First-principles data

Formula; Symmetry; Functional; Remark; Sc3RhZn2–La3RhZn2 mixing energy (P4/mmm endmembers as reference) [meV atom⁻¹]
La2ScRhZn2; I4/mmm; HISS+SOC; doubtful: the cell and its end members may not have kept one structure; 88.15
LaSc2RhZn2; I4mm; WC; doubtful: it includes the strain energy of another functional's geometry; 55.46